* glassy La–Si–Hf–Al–O (23.3 at.% La, 8.6 at.% Si, 3.4 at.% Hf, 2.3 at.% Al and 62.4 at.% O): r2SCAN+rVV10 (remark: a learned potential made the glass) electronic dielectric constant 3.68, ε(0) 18.1
* glassy InGeTe (atomic ratio In:Ge:Te = 15:23:62): r2SCAN+rVV10 (remark: a learned potential made the glass) vibrational specific heat (harmonic, T = 500 K) 0.218 J g⁻¹ K⁻¹, vibrational specific heat (harmonic, T = 600 K) 0.219 J g⁻¹ K⁻¹